Simulation summary

P-4m2 InAlP2 doped with 3.4×10^20 cm^-3 Te on P sites (1.56% substitution), long-range-ordered alloy, regularly spaced neutral dopants, constrained to the pristine r2SCAN cell, no SO coupling
functional: TASK on r²SCAN geometries
remark: not checked against measurements
change in VBM energy due to doping, with the host atom cores as reference: -0.019 eV
Bloch spectral weight of the VB edge: 99 %
fraction of the valence band edge state on tellurium: 1.2 %
CBM energy of the doped crystal relative to the pristine CBM, after alignment at the host cores: -0.054 eV
fraction of spectral weight preserved at the conduction band edge: 96 %
atom-projected weight of Te at the conduction band edge EC: 1.2 %

Hf_Zn-doped MgZnO2 (Pmc21) at 12.5% site fraction, 2.6×10²¹ Hf/cm³, long-range-ordered alloy, regularly spaced neutral dopants, constrained to the pristine r2SCAN cell, no SO coupling
functional: LAK on r²SCAN geometries
remark: not checked against measurements; the host is distorted throughout the cell
change in VBM energy due to doping, with the host atom cores as reference: -0.198 eV
Bloch spectral weight of the VB edge: 64 %
fraction of the valence band edge state on hafnium: 0.5 %

heavily lead-doped β-Ga2O3 (C2/m) with dopants occupying 8.33% of the gallium sites (3.2×10²¹ atoms/cm³), uncharged dopants in a regular array, each next to 6 oxygen atoms, r2SCAN lattice as before doping, mirror-only site symmetry, SOC ignored
functional: r2SCAN
remark: not checked against measurements; its carriers are neither clearly free nor bound
change in VBM energy due to doping, with the host atom cores as reference: -0.042 eV
Bloch spectral weight of the VB edge: 81 %
fraction of the valence band edge state on lead: 0.5 %
valence band edge spin splitting (minority minus majority): 0.053 eV

cubic BN (F-43m) with S at 3.12% of the N positions and a dopant density of 2.7 × 10²¹ /cm³, periodic charge-neutral doping, pristine r2SCAN lattice constants, SOC not included
functional: r2SCAN
remark: not checked against measurements
change in VBM energy due to doping, with the host atom cores as reference: 0.014 eV
Bloch spectral weight of the VB edge: 98 %
fraction of the valence band edge state on sulfur: 4.1 %
CBM energy of the doped crystal relative to the pristine CBM, after alignment at the host cores: -0.244 eV
fraction of spectral weight preserved at the conduction band edge: 98 %
atom-projected weight of S at the conduction band edge EC: 7.5 %

Be-doped BAs (F-43m, 3.12% of B sites substituted, 1.1×10²¹ cm⁻³), periodic charge-neutral doping, pristine r2SCAN lattice constants, SOC not included
functional: r2SCAN
remark: not checked against measurements
change in VBM energy due to doping, with the host atom cores as reference: 0.132 eV
Bloch spectral weight of the VB edge: 96 %
fraction of the valence band edge state on beryllium: 2.3 %
CBM energy of the doped crystal relative to the pristine CBM, after alignment at the host cores: 0.080 eV
fraction of spectral weight preserved at the conduction band edge: 98 %
atom-projected weight of Be at the conduction band edge EC: 0.8 %

GaAlAs2 (P-4m2) with Si on 12.5% of the Al sites (1.4×10²¹ cm⁻³), ordered alloy, periodic array of neutral dopants, at the undoped r2SCAN lattice, no spin-orbit coupling
functional: HSE06 on r²SCAN geometries
remark: not checked against measurements
change in VBM energy due to doping, with the host atom cores as reference: -0.064 eV
Bloch spectral weight of the VB edge: 99 %
fraction of the valence band edge state on silicon: 0.8 %
CBM energy of the doped crystal relative to the pristine CBM, after alignment at the host cores: -0.089 eV
fraction of spectral weight preserved at the conduction band edge: 98 %
atom-projected weight of Si at the conduction band edge EC: 1.9 %

I-doped ZnTe (F-43m, 6.25% of Te sites substituted, 1.1×10²¹ cm⁻³), neutral dopants in a periodic supercell, lattice constants fixed at the undoped r2SCAN+rVV10 values, without SOC
functional: LAK on r²SCAN geometries
remark: not checked against measurements
change in VBM energy due to doping, with the host atom cores as reference: -0.110 eV
Bloch spectral weight of the VB edge: 96 %
fraction of the valence band edge state on iodine: 2.0 %
CBM energy of the doped crystal relative to the pristine CBM, after alignment at the host cores: -0.115 eV
fraction of spectral weight preserved at the conduction band edge: 99 %
atom-projected weight of I at the conduction band edge EC: 2.8 %

In2O3 (Ia-3) with Br on 2.08% of the O sites (9.5×10²⁰ cm⁻³), periodic array of neutral dopants, at the undoped r2SCAN lattice, no spin-orbit coupling
functional: r2SCAN
remark: not checked against measurements
change in VBM energy due to doping, with the host atom cores as reference: -0.030 eV
Bloch spectral weight of the VB edge: 96 %
fraction of the valence band edge state on bromine: 1.4 %
CBM energy of the doped crystal relative to the pristine CBM, after alignment at the host cores: -0.014 eV
fraction of spectral weight preserved at the conduction band edge: 98 %
atom-projected weight of Br at the conduction band edge EC: 0.9 %

InAlP2 (P-4m2) with S on 3.12% of the P sites (6.8×10²⁰ cm⁻³), ordered alloy, periodic array of neutral dopants, at the undoped r2SCAN lattice, no spin-orbit coupling
functional: TASK on r²SCAN geometries
remark: not checked against measurements
change in VBM energy due to doping, with the host atom cores as reference: -0.062 eV
Bloch spectral weight of the VB edge: 98 %
fraction of the valence band edge state on sulfur: 1.0 %
CBM energy of the doped crystal relative to the pristine CBM, after alignment at the host cores: -0.063 eV
fraction of spectral weight preserved at the conduction band edge: 94 %
atom-projected weight of S at the conduction band edge EC: 2.6 %

C-doped GaP (F-43m, 7.7×10²⁰ cm⁻³, 3.12% of Ga sites substituted), periodic charge-neutral doping, pristine r2SCAN lattice constants, SOC not included
functional: LAK on r²SCAN geometries
remark: not checked against measurements
change in VBM energy due to doping, with the host atom cores as reference: -0.024 eV
Bloch spectral weight of the VB edge: 96 %
fraction of the valence band edge state on carbon: 0.4 %
valence band edge spin splitting (minority minus majority): 0.010 eV

C-doped InSb (F-43m, 2.3×10²⁰ cm⁻³, 1.56% of In sites substituted), neutral dopants in a periodic supercell, lattice constants fixed at the undoped r2SCAN+rVV10 values, without SOC
functional: r2SCAN
remark: not checked against measurements
change in VBM energy due to doping, with the host atom cores as reference: -0.013 eV
Bloch spectral weight of the VB edge: 97 %
fraction of the valence band edge state on carbon: 0.2 %

InGaZnO4 (R3m) with Pb on 11.1% of the Ga sites (1.4×10²¹ cm⁻³), crystal with Ga and Zn in separate layers, periodic array of neutral dopants, at the undoped r2SCAN lattice, no spin-orbit coupling
functional: TASK on r²SCAN geometries
remark: not checked against measurements
change in VBM energy due to doping, with the host atom cores as reference: 0.025 eV
Bloch spectral weight of the VB edge: 96 %
fraction of the valence band edge state on lead: 0.1 %
valence band edge spin splitting (minority minus majority): 0.023 eV

2H-MoSe2 (P63/mmc) with S on 6.25% of the Se sites (2.0×10²¹ cm⁻³), bulk layered crystal, periodic array of neutral dopants, at the undoped r2SCAN+rVV10 lattice, no spin-orbit coupling
functional: r²SCAN on r²SCAN+rVV10 geometries
remark: not checked against measurements
change in VBM energy due to doping, with the host atom cores as reference: 0.014 eV
Bloch spectral weight of the VB edge: 99 %
fraction of the valence band edge state on sulfur: 2.4 %
CBM energy of the doped crystal relative to the pristine CBM, after alignment at the host cores: 0.013 eV
fraction of spectral weight preserved at the conduction band edge: 95 %
atom-projected weight of S at the conduction band edge EC: 1.1 %

Be-doped BP (F-43m, 3.12% of B sites substituted, 1.3×10²¹ cm⁻³), periodic charge-neutral doping, pristine r2SCAN lattice constants, SOC not included
functional: r2SCAN
remark: not checked against measurements
change in VBM energy due to doping, with the host atom cores as reference: 0.161 eV
Bloch spectral weight of the VB edge: 94 %
fraction of the valence band edge state on beryllium: 2.9 %
CBM energy of the doped crystal relative to the pristine CBM, after alignment at the host cores: 0.092 eV
fraction of spectral weight preserved at the conduction band edge: 98 %
atom-projected weight of Be at the conduction band edge EC: 0.8 %

InAs (F-43m) with B on 1.56% of the In sites (2.8×10²⁰ cm⁻³), periodic array of neutral dopants, at the undoped r2SCAN+rVV10 lattice, no spin-orbit coupling
functional: LAK on r²SCAN geometries
remark: not checked against measurements
change in VBM energy due to doping, with the host atom cores as reference: 0.001 eV
Bloch spectral weight of the VB edge: 98 %
fraction of the valence band edge state on boron: 0.1 %
CBM energy of the doped crystal relative to the pristine CBM, after alignment at the host cores: -0.079 eV
fraction of spectral weight preserved at the conduction band edge: 95 %
atom-projected weight of B at the conduction band edge EC: 1.5 %

Si3Ge in the P-4m2 structure with 0.521% substitution of Si by Ga (1.9×10²⁰ cm⁻³), ordered (non-random) alloy, ordered array of neutral dopants, site adjacent to 2 Si and 2 Ge atoms, undoped-host r2SCAN cell, site point group C2v, SOC off
functional: TASK on r²SCAN geometries
remark: not checked against measurements; another form is close in energy, and other methods may prefer it
change in VBM energy due to doping, with the host atom cores as reference: 0.050 eV
Bloch spectral weight of the VB edge: 93 %
fraction of the valence band edge state on gallium: 1.8 %
CBM energy of the doped crystal relative to the pristine CBM, after alignment at the host cores: 0.016 eV
fraction of spectral weight preserved at the conduction band edge: 100 %
atom-projected weight of Ga at the conduction band edge EC: 0.2 %